DFT results

[r2SCAN] FeNi9Zn2 (P4/mmm, no. 123), neutral Fe_Zn, 48-atom cell: average displacement of first-nearest-neighbor atoms away from the defect site = -0.016 angstrom, maximum host-atom displacement = 0.021 angstrom
[r2SCAN] Pt4AuZn10 (C2/m, no. 12), neutral Au_Pt (site 2 of 2), 45-atom cell: average displacement of first-nearest-neighbor atoms away from the defect site = 0.072 angstrom, maximum host-atom displacement = 0.091 angstrom
[r2SCAN] Sc2PdCu (P4/mmm), neutral Sc vacancy, 32-atom cell: average displacement of first-nearest-neighbor atoms away from the defect site = 0.148 angstrom, maximum host-atom displacement = 0.177 angstrom
[r2SCAN] PtAu2Zn (P4/mmm, no. 123), neutral V_Zn, 32-atom cell: average displacement of first-nearest-neighbor atoms away from the defect site = -0.021 angstrom, maximum host-atom displacement = 0.085 angstrom
[r2SCAN] MgCd3S3Se (Pm, no. 6), neutral V_Cd (site 1 of 3), 32-atom cell: average displacement of first-nearest-neighbor atoms away from the defect site = -0.085 angstrom, maximum host-atom displacement = 0.278 angstrom
[r2SCAN] Cs2TeI4 (I4/mmm, no. 139), neutral V_Te, 28-atom cell: average displacement of first-nearest-neighbor atoms away from the defect site = 0.044 angstrom, maximum host-atom displacement = 0.189 angstrom
[r2SCAN] TiMn2Al (P4/mmm), neutral Ti-on-Al antisite, 32-atom cell (remark: doubtful): average displacement of first-nearest-neighbor atoms away from the defect site = 0.004 angstrom, maximum host-atom displacement = 0.076 angstrom
[r2SCAN] Cs4BeP2 (R-3m, no. 166), neutral V_Be, 28-atom cell: average displacement of first-nearest-neighbor atoms away from the defect site = -0.834 angstrom, maximum host-atom displacement = 0.834 angstrom
[r2SCAN] InGa3P2As2 (P3m1, no. 156), neutral P_As (next to 4 Ga), 32-atom cell: average displacement of first-nearest-neighbor atoms away from the defect site = -0.056 angstrom, maximum host-atom displacement = 0.075 angstrom
[r2SCAN] Ag2CuAl2 (R3m), neutral Ag vacancy (next to 9 Ag and 3 Cu), 35-atom cell: average displacement of first-nearest-neighbor atoms away from the defect site = -0.043 angstrom, maximum host-atom displacement = 0.056 angstrom
[r2SCAN] K2AgCuF6 (I4/mmm, no. 139), neutral V_K, 30-atom cell: average displacement of first-nearest-neighbor atoms away from the defect site = 0.051 angstrom, maximum host-atom displacement = 0.168 angstrom
[PBEsol] Pb5Sn2Se7 (P-1, no. 2), neutral V_Se (next to 5 Pb and 1 Sn), 28-atom cell: average displacement of first-nearest-neighbor atoms away from the defect site = -0.096 angstrom, maximum host-atom displacement = 0.175 angstrom